First-principles data

| Compound | System | Functional | Remark | Result |
|---|---|---|---|---|
| electron-attachment-induced CO loss from gas-phase Cr(CO)5(PF3) giving Cr(CO)4(PF3)⁻ | - | PBE0-D3(BJ)//ωB97X-D3(BJ) | not checked against measurements | thermochemical threshold at 0 K -0.46 eV |
| InAs(110), clean surface | band of the umbrella of CH3 bonded to N (mixed with the antisymmetric deformation of CH3 bonded to Si; 2 modes per cell) at the reacting site after the step SiMe3(NMe2) → SiMe3* + NMe2*, simulation cell of 1.6 nm² | DFT (PBEsol) | not checked against measurements; the product may have lower forms; rough, from few k-points | total in-plane IR intensity per cell (both components added) 11 km/mol |
| a-InGaZnO4 model prepared by cooling at 270 K/ps | In atom (bonded to 5 O and 1 H; to 6 O without the defect; 1.93 Å from the defect) at an O vacancy with one H 3.0 Å away (charge -1; as H on metal; the missing O was bonded to 1 In, 1 Ga and 1 Zn; the metals nearest to the vacant site are Zn at 1.6 Å, In at 2.0 Å, Ga at 2.5 Å, Zn at 3.1 Å and Zn at 3.5 Å) | HSE06 on r2SCAN geometries | such values missed their lab check, which had only other elements; a learned potential made the glass; it may ionize in a larger cell; metals trap two of the electrons, and in HSE06 such forms are almost never as stable as charge +1; includes a lasting rearrangement of the glass | ¹¹⁵In C_Q 200 MHz |
| amorphous In-Zn mixed oxide with a molar In-to-Zn ratio of 1:2 | In atom (bonded to 5 O at 2.08 to 2.20 Å), undefected host, quenched structure no. 3 | LAK on r2SCAN geometries | such values missed their lab check, which had only other elements; a learned potential made the glass | ¹¹⁵In C_Q -186 MHz |
| amorphous In-Ga mixed oxide with a molar In-to-Ga ratio of 2:1 | Ga atom (bonded to 5 O at 1.85 to 2.24 Å), undefected host, quenched structure no. 5 | LAK on r2SCAN geometries | such values missed their lab check; a learned potential made the glass | NQCC C_Q for Ga-71 17.0 MHz |
| elemental silicon | Se–O defect pair (Se_Si–O_i), charge +1, spin 1/2, about Cs symmetry, nucleus: Si with 4 Si at 2.35 to 2.36 Å, 5.83 Å from the atom with the most spin, mean of 2 alike | HSE06 hybrid DFT | probably depends on the cell's size | spin density integrated over the atom's Voronoi cell 0.008 electrons; PAW-sphere s spin population of the atom 0.002 electrons; integrated p spin density inside the atomic PAW sphere 0.002 electrons |
| α-cristobalite SiO2 (101) with silanol number αOH = 4.9 nm⁻² (single silanols) | C atom (in C7H10HfN; bonded to H, 2 C and Hf; one of 5 alike) of the adsorbed product of the step O-Hf(C5H5)(NMe2)2* → O-Hf(C5H5)(NMeCH2)* + HNMe2 (earlier: HfCp(NMe2)3 binds at O-H and loses NMe2 as HNMe2), coverage 0.61 × 10¹⁴ cm⁻² | r2SCAN ΔSCF on r2SCAN+rVV10 geometries | not checked against measurements; the product may have lower forms | C 1s binding energy shift relative to C bonded to H, 2 C and Hf in gas-phase HfCp(NMe2)3 -0.07 eV |
| one O2 molecule on free-standing graphene with a six-atom hole (one ring) | dissociated and chemisorbed | HSE06-D3(BJ) on r2SCAN+rVV10 geometries | one such state, which may not be the lowest | largest absolute site moment pointing against the main moment, in its PAW sphere 0.56 μ_B; magnitude of the largest atomic moment in its PAW sphere 0.56 μ_B |
| interstitial H near the amorphous SiO2/β-Ga2O3(010) interface | 0.0 Å into the β-Ga2O3 from interface 2, bonded to 1 O at charge +1, bonded to 1 Ga at charge -1 | HSE06 hybrid DFT | one site in one model; shallow levels aren't counted | stable charge across the gap of β-Ga2O3 1 e |
| bilayer of GaSe-type GaInS2 (S-In-Ga-S from the bottom) on ZrS2 in AbC BccB stacking | stacking notation starts at the bottom, capitals mark anions, common in-plane lattice imposed on the layers | DFT-LDA | not checked against measurements | valence band maximum with respect to the top-surface vacuum level -6.129 eV; CB edge position vs. top vacuum level -5.121 eV |
| cleavage of the Si–Si bond in the Si cluster model Si(SiH3)(OH)2-SiH3 by aqueous F⁻ | associative path, 1 extra explicit water, 1 M etchant | ωB97M-V/C-PCM//B3LYP-D4 | this method missed its lab check; the change with temperature is unreliable; with so few waters the barrier may be far off | base-10 logarithm of the per-bond Eyring rate in s⁻¹ at 80 °C and an etchant concentration of 1 mol L⁻¹ 10.1 |
| amorphous phase of In-Ga-Zn-O with 5:1:3 cation stoichiometry | Zn atom (bonded to 5 O; 2.83 Å from the defect) at interstitial H (charge -1; as a hydroxyl; nearest metals In at 2.5 Å, In at 2.5 Å, Zn at 2.5 Å, In at 2.6 Å and In at 2.7 Å) | r2SCAN meta-GGA | not checked against measurements; a learned potential made the glass; it may ionize in a larger cell; metals trap two of the electrons, and in HSE06 such forms are almost never as stable as charge +1; includes a lasting rearrangement of the glass; without the cell's charged background, about 0.2 eV higher per unit of positive charge; with the core hole its sign may differ | Zn 1s binding energy shift without final-state effects, relative to the Zn average in the defect-free film -0.27 eV; defect-induced initial-state shift in the Zn 1s binding energy of the same atom -0.28 eV |